Ta2WSiC4 [P3m1], -1.6% biaxial strain in the (0001) plane by hybrid DFT (HSE06) (remark: without LO-TO splitting) => highest optical phonon frequency at Γ 767 cm⁻¹
Sn<sub>2</sub>Pt [No. 140] by DFT-PBEsol => average DOS within approximately ±0.2 eV of the Fermi level 0.475 states/eV per atom, unscreened plasma energy averaged over polarisation directions 5.139 eV, in-plane Drude plasma frequency 5.388 eV, intraband plasma energy for polarisation parallel to the c axis 4.601 eV, mean ρ<sub>0</sub> × λ over crystal directions 13.18 10⁻¹⁶ Ω m², ρλ perpendicular to the c-axis 11.84 10⁻¹⁶ Ω m²
Ga<sub>2</sub>Zn<sub>2</sub>Y [No. 139] by MACE-MPA-0 (machine-learned potential) => G<sub>H</sub> 42.24 GPa, isotropic Young's modulus in the Voigt–Reuss–Hill (VRH) scheme 108.4 GPa, elastic constant C<sub>11</sub> 126.9 GPa, elastic constant C<sub>12</sub> 53.86 GPa, elastic constant C<sub>13</sub> 65.20 GPa, elastic constant C<sub>33</sub> 127.2 GPa
Hg<sub>2</sub>Cd<sub>2</sub>SSe<sub>3</sub> [No. 156] by HISS+SOC => computed band gap E<sub>g</sub> 0.83 eV
Al<sub>2</sub>AsBi [No. 160], fixed Al<sub>2</sub>AsSb cell by B3PW91 => computed minimum direct band gap 0.997 eV
ZnHgS<sub>2</sub> [No. 156] by hybrid DFT (HSE06) => unit cell dimension a 3.995 angstrom, lattice parameter c 13.24 angstrom, theoretical density 5.991 g/cm3, nearest-neighbor distance averaged over all atoms 2.421 angstrom
Ga<sub>3</sub>In<sub>4</sub>P<sub>3</sub>As<sub>4</sub> [No. 160], -3% [0001] uniaxial strain by PBE0 => computed minimum direct band gap 1.431 eV, energy relative to the unstrained structure 8.910 meV per atom, uniaxial tensile stress (negative in compression) -3.804 GPa
Al<sub>4</sub>IrCoTi<sub>4</sub> [No. 2] by hybrid DFT (HSE06) => E<sub>f</sub> -0.54 eV/atom